Compound & Space group & System & Method & Remark & Result & observed \\
\hline
TaAl$_{2}$C$_{3}$ & P-3m1, #164 & -1% biaxial strain in the (10-10) plane & MACE-MPA-0 (machine-learned potential) & - & volume 10 Å³/atom & - \\
Bi$_{2}$BeK$_{3}$Cs & R3m, #160 & - & PET-OMat-S (machine-learned potential) & - & bulk modulus 10 GPa & - \\
GaInAuTi & Pmmm, #47 & - & PET-MAD-S 1.6 (machine-learned potential) & - & highest zone-centre vibration of the computed cell 226.9 cm⁻¹; energy of mixing from TiAuIn2 and TiAuGa2 in the P4/mmm structure 26.05 meV/atom & - \\
SnAlZn$_{4}$La$_{6}$ & I4/mmm, #139 & - & AM05 & doubtful: it includes the strain energy of another functional's geometry & energy of formation -0.3 eV/atom & - \\
Al$_{6}$Zn$_{2}$Co & P-62m, #189 & - & SCAN & - & volume 15 Å³/atom & - \\
Sn$_{3}$ZrS$_{8}$ & R-3m, #166 & - & PBEsol & - & mean electron mass 0.43 m_e & - \\
CsLiSnS2 & C2/m & - & PBEsol & - & static permittivity 11 & - \\
bromellite (BeO) & - & +2% biaxial strain in the (10-10) plane, other dimensions held & LDA & without LO-TO splitting & top optical phonon 867 cm-1 & unstrained BeO (bromellite, P63mc): highest zone-centre phonon 1097 cm⁻¹ (Raman) \\